{"formula": "PF3", "sg": "Ama2", "case": "at 2 GPa", "xc": "r2SCAN+D3(BJ)", "remark": "doubtful", "hole effective mass (harmonic mean over directions) [mₑ]": 5.735}
{"formula": "triclinic C4H12F4O2Te2Ge2", "sg": "P-1, triclinic", "case": "under an applied pressure of 4.5 GPa", "xc": "rVV10", "remark": "doubtful", "hole effective mass (harmonic mean over directions) [mₑ]": 1.890}
{"formula": "rhombohedral ordered Cd0.6Zn0.4S0.2Se0.8", "sg": "R3m, rhombohedral", "xc": "DFT-r2SCAN", "hole effective mass (harmonic mean over directions) [mₑ]": 0.340}
{"formula": "orthorhombic ordered Sn0.5Si0.5O2", "sg": "Cmmm, orthorhombic", "xc": "DFT-PBEsol", "hole effective mass (harmonic mean over directions) [mₑ]": 1.339}